First-principles data

Zr6RuC (zirconium ruthenium carbide) [P-1]; DFT-PBEsol; ΘD (elastic): 342.0 K
intermetallic Sr2Ni4Mg3Zn3 [P2/m]; PET-OMat-S (machine-learned potential); ΘD (elastic): 307.2 K
PbBi2O6 (lead bismuth oxide) [P-31m]; DFT-PBEsol; ΘD (elastic): 273.9 K
Al4Ga2P5As [Cm]; GFN1-xTB (tight binding); ΘD (elastic): 412.1 K
NbNiSi (niobium nickel silicide) [P4/nmm]; SevenNet-0 (machine-learned potential); ΘD (elastic): 342.1 K
HfTi2N3 [P21/m]; DFT-PBEsol; ΘD (elastic): 698.1 K
intermetallic SrLi2Pd [Cmcm]; DFT-PBEsol; ΘD (elastic): 224.3 K
Cs2SrCdSb2 (cesium strontium cadmium antimonide) [P-4m2]; DFT-PBEsol; ΘD (elastic): 134.8 K
intermetallic Ni5In3 [Cmmm]; DFT-PBEsol; ΘD (elastic): 303.9 K
NbAlCo [P63/mmc], on the lattice of NbRuCo; DFT-r2SCAN; ΘD (elastic): 464.6 K
FeCo2Ga [Fm-3m]; DFT-r2SCAN; ΘD (elastic): 507.1 K
intermetallic Zr2WAl [P4/mmm], on the lattice of Ti2WAl; optPBE-vdW; ΘD (elastic): 372.9 K
Na3PSe4 [Pmn21], on the lattice of Ag3PSe4; DFT-PBEsol; ΘD (elastic): 152.5 K
intermetallic V2Au [C2/m]; DFT-PBEsol; ΘD (elastic): 320.3 K
Sb2InSn [Cmmm]; MACE-MPA-0 (machine-learned potential); ΘD (elastic): 185.3 K
LiCN [Cc], at 0.5 GPa; DFT-HSE06; ΘD (elastic): 340.6 K
YGeTaO6 [P42nm]; DFT-r2SCAN; ΘD (elastic): 553.9 K
Ba5Sb2OTe [P4/mmm]; DFT-PBEsol; ΘD (elastic): 191.1 K
9R-ZnS [R3m]; WC; ΘD (elastic): 328.2 K [expt.: ZnS (zincblende, F-43m): Debye temperature = 315 K]
YS2 (yttrium sulfide) [C2/m], on the lattice of LuS2; DFT-r2SCAN; ΘD (elastic): 359.7 K
intermetallic NbCu2 [I4/mmm]; SG4; ΘD (elastic): 364.9 K
Pd5S (palladium sulfide) [C2/m]; DFT-r2SCAN; ΘD (elastic): 256.1 K
Na2HCl [P4/mmm]; DFT (LDA); ΘD (elastic): 391.3 K
Al2In4P3As3 [P3m1], on the lattice of In4Ga2P3As3; DFT-PBEsol; ΘD (elastic): 302.2 K